## a-InGaZnO$_4$, O atom (bonded to 1 In, 1 Ga and 1 Zn; 2.87 Å from the defect) at interstitial H (charge +1; as a hydroxyl; nearest metals In at 2.4 Å, Zn at 2.5 Å, Zn at 2.6 Å, In at 2.6 Å and Ga at 2.7 Å)
DFT (r2SCAN) results
remark: not checked against measurements; a learned potential made the glass; without the cell's charged background, about 0.2 eV higher per unit of positive charge; with the core hole its sign may differ
initial-state O 1s binding-energy shift (relative to its element's mean in the defect-free film): -0.33 eV
initial-state O 1s binding-energy shift (relative to the same atom without the defect): 0.20 eV

## amorphous In-Ga-Zn oxide (In:Ga:Zn = 1:3:6), O atom (bonded to 1 Ga and 3 Zn; 3.94 Å from the defect) at interstitial H (charge -1; as a hydroxyl; nearest metals Zn at 2.4 Å, Zn at 2.5 Å, Zn at 2.6 Å, Ga at 2.6 Å and Zn at 3.0 Å)
DFT (r2SCAN) results
remark: not checked against measurements; a learned potential made the glass; metals trap two of the electrons, and in HSE06 such forms are almost never as stable as charge +1; includes a lasting rearrangement of the glass; without the cell's charged background, about 0.2 eV higher per unit of positive charge; with the core hole its sign may differ
initial-state O 1s binding-energy shift (relative to its element's mean in the defect-free film): 0.27 eV
initial-state O 1s binding-energy shift (relative to the same atom without the defect): -0.12 eV